Ta2Cr3Ru [R-3m] | r2SCAN | length of lattice vector a 4.832 angstrom | c-axis lattice parameter 12.49 angstrom | mass per unit volume 12.21 g/cc | avg. NN distance r_NN 2.573 angstrom
Sn2NiF6 [Cmce] | PBE+U | atomic volume 15.5 Å³ per atom
Sn4Si7C [Pm], (010) biaxial strain, ε = +2% | r2SCAN | atomic volume 23.0 Å³ per atom
Cu2NiSn [P4/mmm], -1.5% uniaxial deformation along [110] | PBEsol | density of electronic states g(E) within roughly 0.2 eV on either side of the Fermi level 0.430 states/eV per atom | mean magnitude of the group velocity on the Fermi surface 7.182 10⁵ m/s | strain energy per atom 1.621 meV atom⁻¹ | uniaxial stress (+ tensile, − compressive) -2.810 GPa
BaEuCu2Se2F2 [P4mm], -2% biaxial strain in the (001) plane | HSE06 | magnetic moment per atom 0.88 Bohr magnetons per atom
TiRh5Ni2 [I4/mmm] | r2SCAN | E_f -0.29 eV atom⁻¹
Pb3SnSeTe2S [Pmm2], (001) biaxial strain, ε = -1.6% | PBEsol | theoretical band gap E_g 0.00 eV
Hg3Zn3Se4Te2 [Cm], (100) biaxial strain, ε = +1.6% | Stillinger-Weber (force field) | strain energy per atom 3.581 meV atom⁻¹ | mean in-plane normal stress in the tension-positive convention 1.299 GPa